Simulation summary

bare m-HfO₂(1̄11) surface, surface Hf atom (bonded to 6 O, and to N of the adsorbate; 1.0 Å below the adsorbate-free surface's top heavy atom; one of 2 alike) beside intact adsorbed SiH(NMe2)3, areal coverage of 0.76 per square nanometer by r2SCAN ΔSCF on r2SCAN+rVV10 geometries (remark: its lab check passed, but had no case like this; less sure for a transition metal in a compound) → Hf 4f7/2 BE shift from the substrate signal 0.04 eV, initial-state component of the Hf 4f7/2 binding energy shift with respect to the substrate line 0.01 eV, Hf 4f7/2 core-level shift from the substrate line (final-state part only) 0.03 eV
GaN, gallium-site tin paired with interstitial fluorine, charge +1, spin 1/2, about C1 symmetry, nucleus: N with 4 Ga at 1.93 to 1.96 Å, 2.74 Å from the atom with the most spin by DD-PBE0 on HSE06 geometries → isotropic ¹⁴N hfcc 13.5 MHz, ¹⁴N dipolar HFCC A_dip (A∥ = A_iso + 2A_dip) 4.51 MHz, ¹⁴N nuclear quadrupole coupling constant 0.20 MHz, local spin population from Voronoi analysis 0.083 electrons
decomposition of SiHCl₃* to SiCl₃* + H* over Ni/Si-terminated NiSi(111) in the presence of preadsorbed atomic chlorine (6.9 atoms/nm²), in-plane cell area 1.16 nm² by harmonic transition-state theory on rev-vdW-DF2 (remark: this method missed its lab check on clean surfaces' barriers; the barrier may be too high, as the path starts above the reactants' lowest state; the layer rearranges into a higher form than its reference, and a lower one may exist; may be too fast, as any rise to the separated fragments isn't counted) → log₁₀ of the forward rate constant k_f (s⁻¹) at 200 °C 0.7, log₁₀ of the forward rate constant k_f (s⁻¹) at 300 °C 2.6, log₁₀ of the forward rate constant k_f (s⁻¹) at 400 °C 4.0, log10 of the unblocked reaction probability per gas-surface encounter at 300 °C (no blocking by the layer) -10.4
monoclinic Ga₂O₃, oxygen-site nitrogen paired with the oxygen vacancy, on O bonded to 4 Ga at 2.01 Å on average and O bonded to 4 Ga at 2.01 Å on average, magnetization 1 μB per cell at charge +2 and 0 μB per cell at charge +1, not the lowest-energy form at charge +2 by r²SCAN (remark: such values missed their lab check) → effective mode energy in charge state +2, one-dimensional +2/+1 configuration coordinate 29 meV, relaxation energy in charge state +1, from the equilibrium geometry of charge state +2 1.46 eV, Huang–Rhys factor on the q = +1 potential energy surface, starting from the q = +2 structure 32, effective mode energy in charge state +1, one-dimensional +2/+1 configuration coordinate 41 meV, emission linewidth at 0 K for electron capture by the +2 charge state 0.56 eV
zinc-blende GaAs in F-43m, Zn on Ga's site next to a vacancy of Ga, net spin 1 μB at charge -1 and 0 μB at charge -2 by HISS + one-dimensional multiphonon theory with HSE06 coupling (remark: the same atoms are lower as another defect; the spin is unsure; the pair isn't bound at some charges; from an extrapolated curve; other routes probably dominate; such values missed their lab check badly, and real capture can be far faster) → σ_n(T = 300 K) for direct multiphonon capture of an electron at a defect of charge -1 7.2e-23 cm²
HfO₂/Si(001) interface, O atom (bonded to 2 Hf at 1.96 to 1.99 Å with an angle of 128°; 4.0 Å from the defect's centre; 2.4 Å into the amorphous HfO2 from the interface) at an O vacancy (charge 0; 3.2 Å into the amorphous HfO2 from the interface) in a stack by HSE06 ΔSCF (remark: atoms' shifts narrowly missed their lab check; one small model of the interface) → ΔBE (O 1s, same atom, with defect minus without) 0.01 eV
theta-Al₂O₃ in C2/m, #12, aluminum vacancy paired with interstitial hydrogen, charge +1, spin 3/2, on the Al site with 4 O at a mean 1.77 Å, about Cs symmetry, nucleus: H with 1 O at 0.96 Å, part of the defect, 6.31 Å from the atom with the most spin by HSE → ¹H isotropic hyperfine coupling constant -0.02 MHz, ¹H dipolar hyperfine coupling T (A∥ = a_iso + 2T) 0.86 MHz, local spin population from Voronoi analysis 0.000 electrons
amorphous Ta2O5 with 4.7 OH per nm², Ta atom (in C8H24N4Ta; bonded to 4 N, and to 2 O of the surface) of the adsorbed product of the step O-H* + Ta(NMe2)5 → O-Ta(NMe2)4* + HNMe2, coverage 0.79 per nm² by r2SCAN ΔSCF on r2SCAN+rVV10 geometries (remark: its lab check passed, but had no case like this; one small patch, and a learned potential made the glass; the surface is metastable, as it has a lower form; the product may have lower forms; less sure for a transition metal in a compound) → Ta 4f7/2 BE shift from the substrate signal -1.72 eV, initial-state component of the Ta 4f7/2 binding energy shift with respect to the substrate line -1.46 eV, Ta 4f7/2 core-level shift from the substrate line (final-state part only) -0.26 eV
Al₇BN₈ in Cm, #8, aluminum-site cobalt, alloy with ordered site occupancy, 4b crystallographic site with 4 adjacent nitrogen atoms, 1.90 Å away on average by DD-RSH-CAM (remark: a charge may not be stable; this method missed its lab check) → lowest stable charge state q -2 e
hydroxylated hexagonal La₂O₃(0001) (10.0 OH nm⁻²), reaction O-H* + O-Ti(NMe2)3* → (O)2Ti(NMe2)2* + HNMe2 (later ligand exchange; following O-H* + Ti(NMe2)4 → O-Ti(NMe2)3* + HNMe2; the grafted Ti is bonded to one O and one OH of the surface), A = 1.20 nm² per surface cell by HSE06-D3(BJ)//r2SCAN+rVV10 (remark: not checked against measurements; other bonds change too) → reaction energy to the separated products 0.00 eV
amorphous 1:3:2 indium-gallium-zinc oxide, Ga atom (with a share of the trapped electrons; neighbours O at 1.88, 1.88 and 1.90 Å; nearest metal Zn at 2.49 Å; 1.61 Å from the defect) at an O vacancy with one H 3.6 Å away (charge -1; as H on metal; the missing O was bonded to 1 Ga and 3 Zn; the metals nearest to the vacant site are Zn at 1.2 Å, Ga at 1.6 Å, Zn at 2.4 Å, Ga at 3.0 Å and Ga at 3.5 Å) by r²SCAN (remark: a learned potential made the glass; metals trap two of the electrons, and in HSE06 such forms are almost never as stable as charge +1) → increase in s-electron count within the atomic sphere relative to the same atom without the defect 0.07
[Cu(C₆H₅O₃)(H₂O)₄]⁺(aq), octahedral, doublet, ligand bound by 1 carbonyl O and 1 phenolic O; ligand, in any protonation state: maltolate by ωB97M-V/SMD//B3LYP-D4 with no outer waters → Wiberg bond order of the Cu–O bond to the ligand's phenolic group 0.27, WBI(Cu–O), ligand carbonyl 0.22, smallest Cu–O(water) Wiberg bond index (WBI) 0.06, largest Cu–O(water) Wiberg bond index 0.15
amorphous 2:3:1 indium-gallium-zinc oxide, In atom (bonded to 5 O at 2.05 to 2.23 Å), pristine structure from quench run 8 by LAK on r2SCAN geometries (remark: such values missed their lab check, which had only other elements; a learned potential made the glass) → quadrupole coupling constant C_Q of ¹¹⁵In 331 MHz
Pt(MeCp)Me3 adsorbed on Si(111), with one CH3 on each top Si atom, coverage 0.87 × 10¹⁴ cm⁻², molecular state by RPBE-D3//r2SCAN+rVV10 (remark: not checked against measurements) → E_ad (negative values indicate attraction to the surface) -0.45 eV
amorphous Ga-Zn oxide (Ga:Zn = 1:1), O atom (bonded to 3 Ga; 3.49 Å from the defect) at an O vacancy holding one H (charge -1; as H on metal; the missing O was bonded to 2 Ga and 1 Zn; nearest metals Ga at 1.2 Å, Ga at 1.8 Å, Zn at 2.1 Å, Ga at 3.4 Å and Ga at 3.7 Å) by LAK on r2SCAN geometries (remark: such values missed their lab check; a learned potential made the glass; metals trap two of the electrons) → ¹⁷O QCC (C_Q) 4.02 MHz
alpha-cristobalite SiO₂ (101) surface carrying 4.9 × 10¹⁴ single silanols/cm², band of the bend of NH bonded to Mo and N (the lower in wavenumber of 2 such; one mode per cell) at the reacting site after the step O-MoCl4* + N2H4 → O-MoCl3(NHNH2)* + HCl (earlier: MoCl5 binds at O-H and loses Cl as HCl), in-plane cell area of 1.6 nm² by r2SCAN+rVV10 (remark: the product may have lower forms) → contribution of the assigned motion to the band 79 %